YVAs$_2$ (space group #123) | rSCAN | N(E) within ~0.4 eV of E$_F$ 0.569 states/eV per atom | maximum local spin moment 2.166 μB
Ba$_6$SiGeO$_{10}$ (space group #121) | HSE06@PBE | computed E$_g$^dir 4.952 eV
copper(II) oxide (space group #131), -2% uniaxial strain along [110] | DFT (r2SCAN) | N(E) within ~0.2 eV of E$_F$ 0.556 states/eV per atom | Fermi velocity averaged over the Fermi surface 2.944 10⁵ m/s | energy relative to the unstrained structure 0.264 meV/atom | longitudinal stress in uniaxial tension (+) or compression (−) -0.372 GPa
ilmenite-type LiNbO3 (space group R-3), -1.2% biaxial strain in the (10-10) plane | PET-OMAD-S (machine-learned potential) | energy relative to the unstrained structure 1.367 meV/atom | average of the two in-plane principal stresses (tension taken as positive) -1.681 GPa
β-Ni$_3$Sb | LAK (remark: doubtful: it includes the strain energy of another functional's geometry) | formation energy 0.01 eV atom⁻¹ [expt.: Ni3Sb (δ, Pmmn): formation enthalpy -75.3 kJ/mol]
HfSSe (space group #156) | DFT (LDA) | computed E$_g$ 0.40 eV
Ni2Cu3 (space group C2/m) | DFT-PBE | V/N 11.5 Å^3/atom
ordered AlSe$_{0.5}$S$_{0.5}$ (space group #187) | PBE+D3 | VRH shear modulus G 19.09 GPa | Young's modulus (Voigt–Reuss–Hill average) 48.07 GPa | C11 100.9 GPa | C12 26.17 GPa | C13 10.49 GPa